Simulation summary

compound; space group; system; theory; result
wurtzite AlN; P6_3mc; defect pair of substitutional oxygen on the nitrogen site and substitutional zirconium on the aluminum site, charge -1, spin 1/2, about Cs symmetry, nucleus: N with 4 Al at 1.89 to 1.92 Å, 3.51 Å from the atom with the most spin, mean of 2 alike; DD-PBE0 on HSE06 geometries; "isotropic ¹⁴N hyperfine coupling a 8.95 MHz; axial ¹⁴N hyperfine coupling b (A∥ = a + 2b) 0.70 MHz; quadrupole coupling eQVzz/h of ¹⁴N 0.23 MHz; net spin on the atom (in its Voronoi cell) 0.026 electrons"
hexagonal GaN; -; defect pair of substitutional sulfur on the nitrogen site and a vacancy on the nitrogen sublattice, charge +1, spin 1/2, about C1 symmetry, nucleus: N with 4 Ga at 1.93 to 1.95 Å, 1.93 Å from the atom with the most spin; PBEsol on HSE06 geometries; "isotropic ¹⁴N hyperfine coupling a 23.1 MHz; axial ¹⁴N hyperfine coupling b (A∥ = a + 2b) 2.63 MHz; quadrupole coupling eQVzz/h of ¹⁴N 0.30 MHz; net spin on the atom (in its Voronoi cell) 0.060 electrons"
h-BN; P63/mmc; Si on B's site next to a vacancy of B, at the measured lattice, charge -1, spin 1/2, about C1 symmetry, nucleus: N with 3 B at 1.43 to 1.47 Å, 2.43 Å from the atom with the most spin; HSE06 hybrid DFT; "isotropic ¹⁴N hyperfine coupling a 10.7 MHz; axial ¹⁴N hyperfine coupling b (A∥ = a + 2b) 1.77 MHz; quadrupole coupling eQVzz/h of ¹⁴N 0.12 MHz; field-gradient asymmetry η 0.88; net spin on the atom (in its Voronoi cell) 0.028 electrons; net s spin on the atom (in its PAW sphere) 0.004 electrons"